Simulation summary

Within r2SCAN, HfVGe (space group P4/nmm) is found to have a calculated band gap of 0.00 eV.

Within r²SCAN+rVV10, CaSc$_{2}$I$_{6}$ (space group #149) is found to have an energy to give off solid I of 1.89 eV per atom and a mass that the first step gives off as I of 11.4 %.